Ni2GaS3 (space group Cm), Imm2 site ordering | r2SCAN | ρ_calc: 4.627 g/cc | average nearest-neighbor distance: 2.199 Å